Computed values

Within r²SCAN+rVV10, Co substituting for Mg in MgBi2O6 (P42/mnm) (1 in 4) (remark: doubtful: the moment doesn't fit the electron count, so bands are partly filled on this k-mesh) is found to have a total spin moment per cell of 3.294 μ_B and a maximum atom-resolved spin moment of 2.766 μ_B.
Sb(As) in Pd2AsTe (P21/c) (1 in 8) was studied in r²SCAN+SOC, where its average DOS within approximately ±0.4 eV of the Fermi level equals 0.448 states/eV per atom.